Calculated properties

| Formula | Space group | Case | Method | Remark | Result | measured |
|---|---|---|---|---|---|---|
| trigonal TiZrVS$_6$ | P3m1 | - | DFT (LDA) | doubtful: it includes the strain energy of another functional's geometry | formation energy -1.33 eV per atom | - |
| orthorhombic Mn$_5$Pt | Pmmm | - | PBEsol+DMFT | - | largest lasting moment of a d shell in the paramagnet 0.725 μB; largest instantaneous moment of a d shell 2.201 μB; mass enhancement of the quasiparticles 1.657 | - |
| SnGeBi4Te8 | Cm | +3% uniaxial strain along [010] | r2SCAN+D3(BJ) | - | volume 33.7 Å³ per atom | - |
| B1 gallium arsenide | - | lattice parameters set to GaP values | DFT-r2SCAN | - | density of states within about 0.2 eV of the Fermi level 0.465 states/eV per atom; mean Fermi velocity 9.762 10⁵ m/s | - |
| triclinic CuCoCl$_3$Br | P1 | - | DFT-HSE06 | doubtful | largest spin moment on one atom 2.576 μB | - |
| monoclinic Ga$_2$F$_3$ | C2/m | P = 8 GPa | DFT-r2SCAN | doubtful: two programs disagree under PBEsol | hole mass (harmonic mean over directions) 1.120 m_e | - |
| WAs | I41md | - | DFT-r2SCAN | - | lowest optical phonon at the zone centre (negative if imaginary) 99.56 cm⁻¹ | - |
| FePtAl2 | P4/mmm | - | DFT (LDA) | - | formation energy -0.79 eV per atom | - |
| orthorhombic CeNiMg$_3$Al | Cmcm | - | DFT-HSE06 | doubtful: it relaxed to a cell whose proportions differ from the given one's by over 8% | volume 21.5 Å³ per atom | - |
| TaO2 | Fm-3m | - | DFT-PBEsol | - | density of states within about 0.2 eV of the Fermi level 1.399 states/eV per atom; mean Fermi velocity 1.882 10⁵ m/s; energy relative to the rutile structure 255.2 meV/atom | - |
| δ-Ni$_5$Ga$_3$ | - | - | DFT (LDA) | - | formation energy -0.43 eV per atom | - |
| Ru3Ni | Pmm2 | +1.5% biaxial strain in the (001) plane, other dimensions held | LAK | - | density of states within about 0.2 eV of the Fermi level 1.081 states/eV per atom; mean Fermi velocity 3.393 10⁵ m/s; energy relative to the unstrained cell 11.41 meV/atom; mean in-plane stress, positive in tension 8.750 GPa | - |
| tetragonal ordered Pt$_2$AgIn$_{0.5}$Ga$_{0.5}$ | P4/mmm | biaxially strained by +2% in the (001) plane, cell otherwise fixed | MS-B86bl | - | density of states within about 0.4 eV of the Fermi level 0.294 states/eV per atom | - |
| trigonal Ti$_3$Mo$_2$Cu | P$\bar{3}$m1 | - | EAM (force field) | - | bulk modulus 137 GPa | - |
| monoclinic CsTiSe$_2$ | C2/c | (100) biaxial strain, ε = -3% | DFT-HSE06 | - | lattice constant a 8.103 Å; lattice constant b 12.64 Å; lattice constant c 5.903 Å; density 3.990 g/cm³; mean distance to the nearest neighbour 2.769 Å; shortest distance from Cs to its first shell of neighbours 3.743 Å | - |
| tetragonal Mn$_2$Zn$_2$N | P4/mmm | - | MACE-MPA-0 (machine-learned potential) | - | formation energy 0.27 eV per atom | - |
| trigonal Y$_2$Pt$_3$PdAl$_2$ | P3m1 | -1.5% [0001] uniaxial strain, lateral dimensions fixed | DFT-PBEsol | - | density of states within about 0.2 eV of the Fermi level 0.523 states/eV per atom; energy relative to the unstrained cell 2.465 meV/atom; uniaxial stress, positive in tension -3.003 GPa | - |
| monoclinic C$_4$H$_{10}$F$_4$GeS$_2$ | P2$_1$/c | P = 3 GPa | r2SCAN+D3(BJ) | doubtful: two programs disagree under rVV10 | mean electron effective mass 1.91 electron masses | - |
| MAX-phase V$_2$GaC | - | (10$\bar{1}$0) biaxial strain, ε = -1.2% | MACE-MPA-0 (machine-learned potential) | - | energy relative to the unstrained cell 3.369 meV/atom; mean in-plane stress, positive in tension -3.805 GPa | - |
| tetragonal Rb$_2$CaMgSb$_2$ | P$\bar{4}$m2 | lattice parameters set to Rb$_2$CaMgBi$_2$ values | vdW-DF3-opt2 | - | calculated smallest direct gap 1.073 eV | - |
| orthorhombic Ti$_3$NbSi$_2$ | Cmcm | - | PET-OMat-S (machine-learned potential) | - | volume 15.8 Å³ per atom | - |
| rhombohedral Ca$_3$Nb$_2$O$_8$ | R$\bar{3}$m | - | MS2 | - | mean electron effective mass 0.46 electron masses | - |
| triclinic C$_{18}$H$_4$Cl$_4$As$_4$S$_4$ | P$\bar{1}$ | P = 2 GPa | SCAN+rVV10 | - | calculated smallest direct gap 1.088 eV | - |
| cubic ordered PuSe$_{0.25}$S$_{0.75}$ | Pm$\bar{3}$m | - | DFT (LDA) | - | calculated band gap 0.00 eV | - |
| hexagonal Rn | P6$_3$/mmc | - | PET-MAD-S 1.6+D3(BJ) (machine-learned potential) | - | bulk modulus 4 GPa | - |
| tetragonal HfVSi | P4/nmm | - | DFT-r2SCAN | - | lattice constant a 3.645 Å; lattice constant c 7.144 Å; density 9.010 g/cm³; mean distance to the nearest neighbour 2.592 Å | a = 3.662, c = 7.135 Å (PbFCl type) |
| tetragonal Pb$_2$SnTiO$_6$ | P4/mmm | - | rSCAN | - | calculated band gap 2.15 eV | - |
| monoclinic MgZn$_2$ | C2/c | (001) biaxial strain, ε = +1% | DFT-PBEsol | - | density of states within about 0.2 eV of the Fermi level 0.257 states/eV per atom; energy relative to the unstrained cell 0.422 meV/atom | - |
| Sr2HfIrO6 | C2/m | - | r2SCAN+D3(BJ) | - | formation energy -2.79 eV per atom | - |
| triclinic C$_{10}$H$_{14}$N$_4$NiO$_{10}$ | P$\bar{1}$ | P = 6 GPa | r2SCAN+rVV10 | - | largest spin moment on one atom 1.659 μB | - |
| rhombohedral PtCo | R$\bar{3}$m | lattice parameters set to PtRu values | DFT-PBEsol | - | net magnetic moment 1.10 μB per atom | unstrained PtCo (L1_0, P4/mmm): saturation moment per atom 0.95 μB (sample only partially ordered, neutron diffraction) |
| HfCuSn | P63/mmc | - | r2SCAN+rVV10 | - | formation energy -0.31 eV per atom | - |